DFT results

1. Rb2In4Se7 (P31c, No. 159): r²SCAN+rVV10 calculated band gap 1.27 eV
2. Ti3SiO (Cmcm): DFT-r2SCAN calculated band gap 0.00 eV